When the band of the wag of H bonded to two Ga (one mode per cell) at the reacting site after the step H2O(g) → OH* + H* (at an adatom and the nearest rest atom (bare Ga and bare Ga)) on clean GaN(0001)-2×2 with Ga adatoms (supercell cross-section 1.0 nm²) is calculated with rev-vdW-DF2 (remark: the product may have lower forms), the harmonic vibrational wavenumber ν̃ is 581 1/cm.
When phenol adsorbed on bare C54-TiSi2(001) (molecular adsorption, coverage 0.64 nm⁻²) is calculated with rev-vdW-DF2 (remark: not checked against measurements; the thin slab distorts; the surface is metastable, as it has a lower form), the binding energy to the surface (negative if bound) is -1.33 eV.
We ran ωB97M-V//ωB97X-D3(BJ) on gaseous SnO (name: tin monoxide) and found that its GS spin multiplicity is 1.
We ran ωB97M-V//ωB97X-D3(BJ) on the gas-phase dissociative ionization e⁻ + GaF2(OH) → GaF(OH)⁺ + F + 2 e⁻ (remark: not checked against measurements) and found that its thermochemical threshold at 0 K is 13.66 eV.
When the reaction Mg (adatom) + In (top layer) → Mg (top layer) + In (adatom) (an adatom's exchange into the top layer) on clean (10-10)-oriented InN surface (periodic surface cell, 1.61 nm²) is calculated with rev-vdW-DF2//r2SCAN+rVV10 (remark: not checked against measurements), the reaction energy (ΔE_rxn) is -0.88 eV and the ΔE to the best-site product found is -1.18 eV.
When an In atom (bonded to 5 O; 3.90 Å from the defect) at interstitial H (charge -1; as H on metal; nearest metals In at 1.7 Å, In at 2.4 Å, In at 3.1 Å, Zn at 3.3 Å and Zn at 3.6 Å) in amorphous multicomponent oxide with In, Ga and Zn cations in a mole ratio of 4:2:3 is calculated with LAK on r2SCAN geometries (remark: such values missed their lab check, which had only other elements; a learned potential made the glass; usually not the lowest form at this charge), the nuclear quadrupole interaction constant C_Q(¹¹⁵In) is -214 MHz.
We ran ωB97M-V/SMD//B3LYP-D4 with 12 explicit outer waters plus a DLPNO-CCSD(T) correction found without them on the acid dissociation C3H8NO2⁺ ⇌ C3H7NO2 + H⁺ in water (ligand, in any protonation state: β-alaninate) (remark: the method's mean absolute error on like measurements is 1.0 log units) and found that its acid dissociation constant (pKa) at 25 °C is 2.4.
When a nearest-neighbor O_i–Si_C pair in 4H-SiC (4H polytype, charge +2, C1 symmetry, atom: the defect's Si, with 1 O, 2 C and 3 Si as neighbours) is calculated with r²SCAN, the largest wavenumber from the one-atom partial Hessian (rest of the lattice frozen) is 568 1/cm, the Einstein-oscillator wavenumber ν̃_E for one atom vibrating along its second-stiffest axis in an otherwise rigid lattice is 503 1/cm and the lowest principal Einstein frequency of the atom with the rest of the lattice held fixed is 335 1/cm.
We ran r2SCAN-D4//rev-vdW-DF2 on gaseous Ir4F20 in the saturated vapor over solid Ir4F20 (molecular crystal, space group P21/c, 2 formula units per primitive cell, hypothetical packing copied from the Rh analogue) (remark: the same calculation in rev-vdW-DF2 missed its lab check on differences between like compounds; melting and decomposition are ignored; the crystal's vibrations may need more k-points) and found that its vapour-phase mole fraction at the temperature where the vapour pressure reaches 1 Torr is 1.
We ran r2SCAN+rVV10 on rescaled r2SCAN geometries on the bound H–vacancy pair, with the vacancy on the Si site, in NiSi in #62 (nearest neighbors of H: 3 Ni) (remark: not checked against measurements) and found that its Eb of interstitial H to the vacancy (no ZPE, Eb > 0 for attraction) is 1.31 eV and its trapping energy of interstitial hydrogen at the vacancy (positive if trapping is favourable, including r2SCAN zero-point energy) is 1.31 eV.
When the clean m-HfO2(-111) surface with an adsorbed Ag_2 cluster (lowest-energy 2D structure, lying flat) is calculated with r2SCAN+rVV10, the minimum Ag–Ag distance within the cluster is 2.59 Å, the d_min to surface O is 2.23 Å, the sum of the Bader charges of the cluster atoms is 0.06 e, the net spin magnetization of the cluster by Hirshfeld partitioning is 0.0 Bohr magnetons and the binding energy of the cluster to the surface, relative to the free cluster in the same frozen geometry (positive if bound) is 1.89 eV.
When the band of the antisymmetric C-H stretch of CH3 bonded to N (the 2nd highest in wavenumber of 3 such; one mode per cell) at the reacting site after the step O-H* + Hf(NEtMe)4 → O-Hf(NEtMe)3* + HNEtMe on OH/H-terminated Ge(100)-(2×1) (one of each per dimer, all OH on the same side of the dimer row) (supercell cross-section 1.3 nm²) is calculated with GGA-PBEsol (remark: the product may have lower forms), the harmonic vibrational wavenumber ν̃ is 2978 1/cm.
When the gas-phase reaction PI → P + I is calculated with PBE0-D3(BJ), the P-I bond length to the leaving ligand in the reactant is 2.370 Å, the total bond order to the leaving ligand (Wiberg-Mayer analysis) is 1.35, the relaxed force constant of the cleaved bond, before cleavage is 214 N/m, the Bader charge of the leaving ligand in the reactant is -0.14 e and the electronic dissociation energy to unrelaxed fragments is 255 kJ/mol.
When substitutional defect O_S in an unsupported 1T-PtS2 sheet one monolayer thick is calculated with HSE (remark: a hybrid suits the metal reservoir poorly; not checked against measurements), the neutral-defect formation energy versus O2(g) and α-S is 0.41 eV.
We ran r2SCAN+rVV10 on an As atom (bonded to 3 Ir of the surface) of reacted AsH3 (split into As (on Ir) and 3 × H (on Ir)) on bare Ir(111) (coverage 0.98 per nm²) (remark: other products may be lower) and found that its min. As-Ir bond length (to surface) is 2.41 Å, its longest As–Ir(surf) bond length is 2.43 Å and its height h above the top non-H atom of the adsorbate-free slab is 1.9 Å.
When V_O defect in amorphous Ga-Zn oxide, Ga/Zn = 1/1 (structure 7, 162 atoms per cell) is calculated with r2SCAN + transition-state theory (remark: a learned potential made the glass; not checked against measurements), the diffusion activation energy of the defect (charge state +2, 100–400 °C) is 1.56 eV and the log D0 (base 10, D0 in cm²/s) from the Arrhenius relation D = D0 exp(-Ea/kT), q = +2, 100 to 400 °C is -1.5.
We ran r2SCAN on r2SCAN+rVV10 geometries on an O atom (bonded to H and C; donating an H bond to O) of intact adsorbed EtCOOH on Ru(0001)-p(2×2)-O (θ = 1/4, hcp sites) (0.99 nm⁻² coverage) and found that its O Bader charge (ground state) is -1.25 e, its final-state partial charge on O from Bader analysis, including the charge of the core hole is -0.76 e and its extra electrons in the adsorbate's Bader volumes with the core hole relative to the ground state (overestimate of charge transfer) is 0.48.
We ran r2SCAN-D4//ωB97X-D3(BJ) on the gas-phase electron-impact dissociative ionization e + C2H → CH⁺ + C + 2e (parent molecule: ethynyl radical) (remark: not checked against measurements) and found that its thermochemical threshold at 0 K is 18.73 eV.
When an O atom (bonded to 3 In; 3.98 Å from the defect) at interstitial H (charge -1; as H on metal; nearest metals Ga at 1.6 Å, In at 2.7 Å, Ga at 2.7 Å, Ga at 2.9 Å and Zn at 2.9 Å) in InGaZnO4 (amorphous, low density, 5.24 g/cm³) is calculated with LAK on r2SCAN geometries (remark: such values missed their lab check; a learned potential made the glass; usually not the lowest form at this charge), the ¹⁷O C_Q is 4.59 MHz.
When a nearest-neighbor H_i–F_O pair in α-Al2O3 in #167 (q = 0) is calculated with r²SCAN (remark: such values missed their lab check, which had only other elements), the initial-state chemical shift of the aluminum 2p binding energy for one atom 4.7 Å from the centre of the defect, referenced to the perfect lattice is -0.18 eV.
We ran r²SCAN on O vacancy in the vicinity of the a-In3GaZn2O8/a-HfO2 interface (z = 4.4 Å into a-HfO2 (z = 0 at interface 1), bonding neighbors: 3 Hf, EF = 0 at the a-In3GaZn2O8 VBM, O2 molecules as chemical potential reference) (remark: one site in one model; the defect moves or rebonds away from this site; not converged with the cell's size; a lower structure may be missing; not checked against measurements) and found that its defect formation energy in charge state +2 is 0.14 eV.
We ran r²SCAN on the Frank partial bounding an extrinsic stacking fault in InAs in #216 (1/3⟨111⟩ partial dislocation, line along ⟨110⟩, fault in the (111) plane, core configuration of lowest energy found, periodic dipoles with 22 Å between cores) (remark: not checked against measurements) and found that its minimum relative change in atomic Voronoi volume at the As core, relative to bulk is -11.7 % and its max. ΔV/V_bulk of the atomic Voronoi cells at the As core is 12.2 %.
When Br⁺ elimination from ZrBr2⁺ in vacuum to yield ZrBr is calculated with ωB97M-V//ωB97X-D3(BJ) (remark: not checked against measurements; a ground state's spin is unsure), the fragmentation energy at 0 K is 9.18 eV.
We ran r2SCAN+rVV10 on the band of the Si-H stretch of SiH bonded to Ge and two Si (one mode per cell) at the reacting site before the step SiH2Cl* → SiH* + HCl(g) (at two bonded surface atoms (Ge-SiH2Cl and Ge-H)) on otherwise H-covered Si(110) (1.3 nm² cell) and found that its harmonic vibrational wavenumber ν̃ is 2166 1/cm, its Morse estimate of the anharmonic vibrational wave number is 2087 1/cm and its harmonic wavenumber after deuteration (H → D) is 1558 1/cm.